Simulation summary

Task: estimate the r2SCAN result for Mo2LuO7F (space group P2/c, #13).
Answer: calculated energy band gap 3.35 eV

Q: What does r2SCAN+rVV10 give for Ag2HgCl4 (space group I-42m)?
A: The electron DOS effective mass is 0.36 m0, the Nc at room temperature is 5.3e+18 cm⁻³, the CB1–CB2 separation is 3.07 eV, the valence-band hole effective mass is 2.2 m0, the hole DOS effective mass is 3.4 m0 and the effective density of states at the valence band edge at room temperature is 1.6e+20 cm⁻³.

Q: What does r2SCAN shifted to the HSE06 gap give for TaBiBaO6 (space group P-31c, #163)?
A: The threshold energy for direct absorption of 1 per micrometer is 3.15 eV, the calculated absorption edge offset above Eg is 0.19 eV, the threshold energy for direct absorption of 10 per micrometer is 3.84 eV, the direct absorption coefficient at 589 nm is 0.00 per μm and the limiting efficiency of a 0.5-micrometre-thick solar cell based on the direct absorption spectrum is 3.2 %.

Measurements on Sb2O5 (C2/c) find a cohesive energy of 4.2 eV per atom, a density of 6.7 g/cm³ and a formation enthalpy of -971.9 kJ/mol (298 K).
Task: estimate the r2SCAN result for Sb2O5 (space group Cmcm).
Answer: E_hull 88 meV per atom, E_coh 4.08 eV atom⁻¹, calculated density 5.59 g/cm^3 and DFT+SOC formation energy -1.315 eV atom⁻¹

Task: estimate the HSE06 result for CdKSeF (space group P63mc, #186).
Answer: calculated energy band gap 2.57 eV

Task: estimate the r2SCAN result for RhNbSb (space group F-43m, #216).
Answer: Nb spin moment magnitude (with SOC) 0.68 Bohr magnetons and spin contribution to the total magnetic moment with SOC 0.98 μB per formula unit

Q: What does r2SCAN give for BiIrSe (space group P213)?
A: The ⟨V_Bader⟩(Bi) is 22.4 Å³, the ⟨V_Bader⟩(Ir) is 20.4 Å³ and the ⟨V_Bader⟩(Se) is 21.0 Å³.

Q: What does r2SCAN give for AgEu2Si3 (space group Fddd, #70)?
A: The log-log slope of magnetic moment versus volume is 0.02 and the inverse volume compressibility is 62.7 GPa.

Q: What does r2SCAN+U give for NpBrCl2 (space group Cc)?
A: The normalized first moment of the occupied Cl 3p projected density of states about the VBM is -3.35 eV.

Task: estimate the r2SCAN+rVV10 result for C32H28N4NiO8 (space group P-1, #2).
Answer: on-site magnetic moment m_Ni 1.65 Bohr magnetons

Q: What does r2SCAN give for Ga2Y4Ge5 (space group P2/m, #10)?
A: The shear modulus is 58.4 GPa, the Young's modulus (Y) is 142 GPa, the transverse contraction ratio is 0.21, the calculated density is 6.10 g/cm^3, the inverse volume compressibility is 82.9 GPa and the universal anisotropy index A^U is 0.05.

Q: What does r2SCAN give for strontium bismuth tantalum oxide (space group Aea2, #41)?
A: The Bi 6s PDOS per atom integrated over occupied states is 1.7, the normalized first moment of the occupied Bi 6s projected density of states about the VBM is -7.93 eV, the Bi 6p PDOS per atom integrated over occupied states is 1.3, the normalized first moment of the occupied Bi 6p projected density of states about the VBM is -3.18 eV, the Ta 5d PDOS per atom integrated over occupied states is 2.3 and the normalized first moment of the occupied Ta 5d projected density of states about the VBM is -3.79 eV.

Q: What does r2SCAN+rVV10 give for Sr5As2P6 (space group C2/m, #12)?
A: The dNN(P–P) is 2.18 Å, the nearest-neighbour As–P distance is 2.30 Å and the nearest-neighbour Sr–P distance is 3.02 Å.

Task: estimate the r2SCAN+rVV10 result for C24H30Co2N4O16 (space group P-1).
Answer: E_hull 143 meV per atom, E_coh 4.89 eV atom⁻¹ and calculated density 1.83 g/cm^3

Task: estimate the r2SCAN result for CuK2RbF6 (space group P21/c, #14).
Answer: F 2p PDOS per atom integrated over occupied states 5.7 and normalized first moment of the occupied F 2p projected density of states about the VBM -1.56 eV

Task: estimate the r2SCAN result for LuCu3Al2 (space group Cmmm).
Answer: color coordinate L* 75, color coordinate a* 2, CIELAB b* 3 and C* (CIELAB color) 4